When holes in Cs₂Al₂O(AsO₄)₂ [P1̄, No. 2] is calculated with HSE06+SOC (remark: The holes are so heavy that they may hop rather than move in bands, which the calculation assumes), the Seebeck coefficient at 900 K and a carrier concentration of 1e+18 cm⁻³ is 877 μV K⁻¹, the Seebeck coefficient at 900 K and a carrier concentration of 1e+19 cm⁻³ is 679 μV K⁻¹, the Seebeck coefficient at 900 K and a carrier concentration of 1e+20 cm⁻³ is 480 μV K⁻¹ and the Seebeck coefficient at 900 K and a carrier concentration of 1e+21 cm⁻³ is 283 μV K⁻¹.
When n-type carriers in Sr₆GeO₈ [Fm3̄m, No. 225] is calculated with HSE06+SOC, the Seebeck coefficient at 900 K and a carrier concentration of 1e+18 cm⁻³ is -522 μV K⁻¹, the Seebeck coefficient at 900 K and a carrier concentration of 1e+19 cm⁻³ is -326 μV K⁻¹ and the Seebeck coefficient at 900 K and a carrier concentration of 1e+20 cm⁻³ is -147 μV K⁻¹.
We ran r²SCAN+SOC on n-type carriers in TiTeSe₄ [Imma, No. 74] (remark: The undoped crystal's own electrons and holes change the coefficient by 10 μV/K or more up to 10¹⁸ per cm³ at 300 K, up to 10²⁰ at 600 K and up to 10²⁰ at 900 K, and the second set's often at heavier doping and lower temperature too. Those values, of which some even have their sign reversed, hang on the gap, and on giving electrons and holes the same relaxation time. r2SCAN usually makes a gap too narrow. HSE06 gives these bands a gap of 0.45 eV) and found that its Seebeck coefficient at 900 K and a carrier concentration of 1e+18 cm⁻³ is 93 μV K⁻¹, its Seebeck coefficient at 900 K and a carrier concentration of 1e+19 cm⁻³ is 64 μV K⁻¹, its Seebeck coefficient at 900 K and a carrier concentration of 1e+20 cm⁻³ is -192 μV K⁻¹ and its Seebeck coefficient at 900 K and a carrier concentration of 1e+21 cm⁻³ is -179 μV K⁻¹.
We ran HSE06+SOC on n-type carriers in MgZnPtO₄ [Imma, No. 74] and found that its Seebeck coefficient at 900 K and a carrier concentration of 1e+18 cm⁻³ is -631 μV K⁻¹, its Seebeck coefficient at 900 K and a carrier concentration of 1e+19 cm⁻³ is -435 μV K⁻¹, its Seebeck coefficient at 900 K and a carrier concentration of 1e+20 cm⁻³ is -261 μV K⁻¹ and its Seebeck coefficient at 900 K and a carrier concentration of 1e+21 cm⁻³ is -137 μV K⁻¹.
We ran HSE06+SOC on n-type carriers in Ba₃YIrO₆ [R3̄c, No. 167] and found that its Seebeck coefficient at 900 K and a carrier concentration of 1e+18 cm⁻³ is -764 μV K⁻¹, its Seebeck coefficient at 900 K and a carrier concentration of 1e+19 cm⁻³ is -565 μV K⁻¹, its Seebeck coefficient at 900 K and a carrier concentration of 1e+20 cm⁻³ is -368 μV K⁻¹ and its Seebeck coefficient at 900 K and a carrier concentration of 1e+21 cm⁻³ is -176 μV K⁻¹.
We ran HSE06+SOC on electrons in Ba2MgAs2 [Cmc21] and found that its Seebeck coefficient at 900 K and a carrier concentration of 1e+18 cm⁻³ is -573 μV K⁻¹, its Seebeck coefficient at 900 K and a carrier concentration of 1e+19 cm⁻³ is -377 μV K⁻¹, its Seebeck coefficient at 900 K and a carrier concentration of 1e+20 cm⁻³ is -195 μV K⁻¹ and its Seebeck coefficient at 900 K and a carrier concentration of 1e+21 cm⁻³ is -85 μV K⁻¹.
We ran HSE06+SOC on holes in BiPdSbO₆ [P312, No. 149] and found that its Seebeck coefficient at 900 K and a carrier concentration of 1e+18 cm⁻³ is 702 μV K⁻¹, its Seebeck coefficient at 900 K and a carrier concentration of 1e+19 cm⁻³ is 505 μV K⁻¹, its Seebeck coefficient at 900 K and a carrier concentration of 1e+20 cm⁻³ is 318 μV K⁻¹ and its Seebeck coefficient at 900 K and a carrier concentration of 1e+21 cm⁻³ is 164 μV K⁻¹.
When holes in Sn7GeO16 [Immm] is calculated with r²SCAN+SOC, the Seebeck coefficient at 900 K and a carrier concentration of 1e+18 cm⁻³ is 691 μV K⁻¹, the Seebeck coefficient at 900 K and a carrier concentration of 1e+19 cm⁻³ is 493 μV K⁻¹, the Seebeck coefficient at 900 K and a carrier concentration of 1e+20 cm⁻³ is 296 μV K⁻¹ and the Seebeck coefficient at 900 K and a carrier concentration of 1e+21 cm⁻³ is 113 μV K⁻¹.
We ran r²SCAN+SOC on electrons in AsSe2 [C2/m] (remark: The undoped crystal's own electrons and holes change the coefficient by 10 μV/K or more up to 10¹⁹ per cm³ at 900 K, and the second set's often at heavier doping and lower temperature too. Those values hang on the gap, and on giving electrons and holes the same relaxation time. r2SCAN usually makes a gap too narrow. HSE06 gives these bands a gap of 1.06 eV) and found that its Seebeck coefficient at 900 K and a carrier concentration of 1e+18 cm⁻³ is -152 μV K⁻¹, its Seebeck coefficient at 900 K and a carrier concentration of 1e+19 cm⁻³ is -440 μV K⁻¹, its Seebeck coefficient at 900 K and a carrier concentration of 1e+20 cm⁻³ is -276 μV K⁻¹ and its Seebeck coefficient at 900 K and a carrier concentration of 1e+21 cm⁻³ is -102 μV K⁻¹.
We ran HSE06+SOC on n-type carriers in BaSi [Cmcm, No. 63] and found that its Seebeck coefficient at 900 K and a carrier concentration of 1e+18 cm⁻³ is -4 μV K⁻¹, its Seebeck coefficient at 900 K and a carrier concentration of 1e+19 cm⁻³ is -4 μV K⁻¹, its Seebeck coefficient at 900 K and a carrier concentration of 1e+20 cm⁻³ is -8 μV K⁻¹ and its Seebeck coefficient at 900 K and a carrier concentration of 1e+21 cm⁻³ is -39 μV K⁻¹.
We ran HSE on n-type carriers in melilite-type Ho₂Be₂SiO₇ and found that its Seebeck coefficient at 900 K and a carrier concentration of 1e+18 cm⁻³ is -561 μV K⁻¹, its Seebeck coefficient at 900 K and a carrier concentration of 1e+19 cm⁻³ is -364 μV K⁻¹, its Seebeck coefficient at 900 K and a carrier concentration of 1e+20 cm⁻³ is -178 μV K⁻¹ and its Seebeck coefficient at 900 K and a carrier concentration of 1e+21 cm⁻³ is -51 μV K⁻¹.
We ran r²SCAN+SOC on n-type carriers in Bi₂SeS₂ [Immm, No. 71] (remark: The undoped crystal's own electrons and holes change the coefficient by 10 μV/K or more up to 10¹⁹ per cm³ at 600 K and up to 10¹⁹ at 900 K, and the second set's often at heavier doping and lower temperature too. Those values hang on the gap, and on giving electrons and holes the same relaxation time. r2SCAN usually makes a gap too narrow. HSE06 gives these bands a gap of 0.41 eV) and found that its Seebeck coefficient at 900 K and a carrier concentration of 1e+18 cm⁻³ is -81 μV K⁻¹, its Seebeck coefficient at 900 K and a carrier concentration of 1e+19 cm⁻³ is -165 μV K⁻¹, its Seebeck coefficient at 900 K and a carrier concentration of 1e+20 cm⁻³ is -201 μV K⁻¹ and its Seebeck coefficient at 900 K and a carrier concentration of 1e+21 cm⁻³ is -80 μV K⁻¹.